Calculated properties

crystal  system  functional  remark  energy of mixing from WSSe and MoSSe as such sheets [meV/atom]
ordered Mo0.25W0.75SSe  two-dimensional crystal  PBEsol  doubtful: the cell and its end members may not have kept one structure  -1.493